First-principles data

formula & space group & case & method & result \\
\hline
Re3Si & Fm-3m & - & PBEsol & c44 55.43 GPa; ν (Hill average) 0.428; polycrystalline P-wave velocity 4.790 km/s; polycrystalline transverse sound velocity 1.703 km/s; Debye temperature (elastic) 239.3 K \\
Cr2NbWN4 & P3m1 & -0.8% (0001) biaxial strain & r2SCAN & a-axis length 3.132 Å; c-axis length 10.47 Å; D_calc 8.152 g cm⁻³; ⟨dNN⟩ 1.908 Å; minimum distance from W to its nearest neighbors 2.005 Å; distance from tungsten to the furthest atom in its first coordination sphere 2.134 Å \\